{"formula": "SiH4 adsorbed on Ru/Si-terminated CsCl-type RuSi(110) precovered with 3.1 PF3 per nm²", "case": "0.97 nm² surface supercell", "xc": "rev-vdW-DF2", "shortest bond from adsorbate Si to surface Ru [Å]": 2.42, "shortest bond from adsorbate H to surface Ru [Å]": 1.68, "longest Si-H bond length within the adsorbate [Å]": 1.83}